DFT results

Crystal; Symmetry; Functional; Distance to the next valence band [eV]
Mg3ZnS4; P-43m; r²SCAN; 0.00